Simulation summary

1. CsTlAg2Br3Cl (P1): PET-MAD-S 1.6 (machine-learned potential) shear modulus (Hill average) 4.75 GPa, Young's modulus (Hill average) 12.55 GPa, highest zone-centre vibration of the computed cell 262.9 cm⁻¹, Poisson's ratio (Hill average) 0.322, longitudinal speed of sound in a polycrystal 1.911 km/s, transverse speed of sound in a polycrystal 0.980 km/s
2. ZnWO4 (I41/a): DFT (LDA) (remark: doubtful: it includes the strain energy of another functional's geometry) energy of formation -2.09 eV/atom; vs observed: ZnWO4 (P2/c): formation enthalpy = -293 kcal/mol (298 K)